[LDA] SrZrTeO6 in P312: hole mass (harmonic mean over directions) = 4.998 m_e
[GGA-PBEsol] LuGa2Al4P7 in Imm2, at 2 GPa: hole mass (harmonic mean over directions) = 0.488 m_e
[LDA] carbon dioxide in P4₂/mnm, at p = 1.5 GPa (remark: doubtful): hole mass (harmonic mean over directions) = 2.315 m_e
[HSE06+D3] C₂H₆N₁₀O₂ in P1̄ (remark: doubtful): hole mass (harmonic mean over directions) = 4.040 m_e